When rhombohedral PbSc2B2O7 (R32) is calculated with PBE (remark: doubtful), the harmonic average of the effective mass of holes over crystal directions is 7.551 mₑ.
When tetragonal PbTi2SnO6 (P4/mmm) is calculated with r2SCAN, the harmonic average of the effective mass of holes over crystal directions is 0.411 mₑ.
We ran PBE on tetragonal Ca6PBiCl6 (P4/mmm) and found that its harmonic average of the effective mass of holes over crystal directions is 0.381 mₑ, its Hill shear modulus is 22.58 GPa, its Young's modulus (Voigt–Reuss–Hill average) is 55.57 GPa, its C11 is 79.49 GPa and its C12 is 12.03 GPa.
We ran GFN1-xTB (tight binding) on beta-Si3N4 (P63/m) (+2.4% uniaxial strain along [1-100]) and found that its harmonic average of the effective mass of holes over crystal directions is 1.742 mₑ, its strain energy per atom is 4.740 meV atom⁻¹ and its axial stress under uniaxial loading (tensile positive) is 5.684 GPa.
We ran PBE on B3 aluminum arsenide (+2.4% strain along [001], no Poisson relaxation) and found that its harmonic average of the effective mass of holes over crystal directions is 0.220 mₑ, its strain energy per atom is 4.254 meV atom⁻¹ and its axial stress under uniaxial loading (tensile positive) is 2.443 GPa.
We ran PBEsol on orthorhombic strontium stannate (Imma) (remark: doubtful) and found that its harmonic average of the effective mass of holes over crystal directions is 1.652 mₑ.
We ran SCAN on spinel CdY2S4 (Fd-3m) and found that its harmonic average of the effective mass of holes over crystal directions is 0.562 mₑ.
When trigonal YInN2 (P-3m1) (pressure: 6 GPa) is calculated with PBEsol, the harmonic average of the effective mass of holes over crystal directions is 0.422 mₑ.
When orthorhombic ordered AlP0.25As0.75 (Pmm2) ((001) biaxial strain, ε = +1%) is calculated with r²SCAN+D3(BJ), the harmonic average of the effective mass of holes over crystal directions is 0.317 mₑ, the strain energy per atom is 1.654 meV atom⁻¹ and the mean biaxial stress (tension positive) is 1.212 GPa.
When monoclinic Cd5Zn5S2Te8 (Cm) is calculated with PBEsol (remark: doubtful: the gap is so narrow that the bands may be inverted), the harmonic average of the effective mass of holes over crystal directions is 0.167 mₑ.
When W2S3Te (Imm2) is calculated with optB88-vdW, the harmonic average of the effective mass of holes over crystal directions is 1.348 mₑ.
When Hf4S7Se (P3m1) (-1.5% biaxial strain in the (0001) plane) is calculated with r²SCAN+rVV10, the harmonic average of the effective mass of holes over crystal directions is 0.346 mₑ, the strain energy per atom is 6.014 meV atom⁻¹ and the mean biaxial stress (tension positive) is -2.780 GPa.